First-principles data

At the r²SCAN+rVV10 and r²SCAN level, wurtzite GaSb (P6_3mc) (remark: signs depend on the cell's orientation) shows a piezoelectric strain tensor component d15 of 2.2 pC/N, a piezoelectric strain tensor component d31 of 1.1 pC/N and a piezoelectric strain tensor component d33 of -2.7 pC/N.

According to r²SCAN with spin–orbit coupling, electrons in K2SnO2 (P212121) has a thermopower at 600 K for a doping level of 1e+18 cm⁻³ of -703 μV/K, a thermopower at 600 K for a doping level of 1e+19 cm⁻³ of -505 μV/K, a thermopower at 600 K for a doping level of 1e+20 cm⁻³ of -311 μV/K and a thermopower at 600 K for a doping level of 1e+21 cm⁻³ of -133 μV/K.

At the r²SCAN+rVV10 level, W3MoSe4S4 (P3m1) (T = 600 K) shows a phonon frequency at which cumulative κ_lat reaches 50% of the total of 92 cm^-1 and a phonon frequency at which cumulative κ_lat reaches 90% of the total of 136 cm^-1.

At the DFT-r2SCAN level, Bi3(TeO6)(BO3) (P6_3) (remark: signs depend on the cell's orientation) shows a r33 Pockels coefficient of 5.96 pm/V, a r13 Pockels coefficient of 3.41 pm/V, a r51 Pockels coefficient of 2.10 pm/V and a r41 Pockels coefficient of -0.84 pm/V.

According to DFT-r2SCAN, DyAl (Pbcm) has a median phonon energy weighted by contribution to the resistivity at 77 K of 10 meV.

According to r²SCAN+rVV10 and r²SCAN, beta-KBiP2Se6 (remark: signs depend on the cell's orientation) has a piezoelectric modulus e14 of 0.02 C m⁻², a piezoelectric modulus e16 of -0.35 C m⁻², a piezoelectric modulus e21 of -0.82 C m⁻², a piezoelectric modulus e22 of -1.66 C m⁻², a piezoelectric modulus e23 of -0.24 C m⁻² and a piezoelectric modulus e25 of 0.00 C m⁻².

At the r²SCAN with spin–orbit coupling level, Ag2PdF6 (P42/mnm) (remark: The undoped crystal's own electrons and holes change the coefficient by 10 μV/K or more up to 10¹⁸ per cm³ at 600 K and up to 10²⁰ at 900 K, and the second set's often at heavier doping and lower temperature too. Those values, of which some even have their sign reversed, hang on the gap, and on giving electrons and holes the same relaxation time. r2SCAN usually makes a gap too narrow. HSE06 gives these bands a gap of 1.92 eV; The holes are so heavy that they may hop rather than move in bands, which the calculation assumes) shows an intrinsic a-axis conductivity per unit relaxation time (σa/τ) at T = 600 K of 0.0030 ×10¹⁸ per Ω m s, an intrinsic a-axis conductivity per unit relaxation time (σa/τ) at T = 900 K of 0.099 ×10¹⁸ per Ω m s, a relaxation-time-normalized electrical conductivity of the undoped crystal parallel to the c axis at 600 K of 0.00015 ×10¹⁸ per Ω m s and a relaxation-time-normalized electrical conductivity of the undoped crystal parallel to the c axis at 900 K of 0.0055 ×10¹⁸ per Ω m s.

At the DFT-r2SCAN level, Cu3Ti-type Cu3Sn shows a root-mean-square displacement of Cu along one axis at 0 K of 0.048 Å and a root-mean-square displacement of Sn along one axis at 0 K of 0.037 Å.

According to DFT-r2SCAN, Ca2GeO4 (P21/c) has a largest phonon frequency in the Brillouin zone of 869 cm^-1, a frequency of the uppermost LO branch as q → 0 of 869 cm^-1, a phonon band centre of 345 cm^-1, a Debye temp. (from avg. phonon frequency) of 661 K, a largest gap in the phonon spectrum of 196 cm^-1 and a vibrational zero-point energy of 64.1 meV atom⁻¹.

According to DFT-r2SCAN, ScGaTeO6 (P-31c) (at 300 K) has a median mean free path of heat carriers of 53 nm, a median speed of heat-carrying phonons of 3.7 km/s and a median relaxation time of heat-carrying phonons of 12 ps.

According to r²SCAN+U, Mg5CoO6 (C2/m) has a root-mean-square displacement of oxygen atoms along a at 298 K of 0.064 Å, an RMS atomic displacement (O, b axis, 298 K) of 0.064 Å and an rms vibrational amplitude of oxygen in the c direction at 298 K of 0.064 Å.

At the r²SCAN+rVV10 level, Sr2Ca3Sb4 (P2_1/c) shows a Sr phonon band center of 99 cm^-1, a Ca phonon band center of 159 cm^-1 and a Sb phonon band center of 96 cm^-1.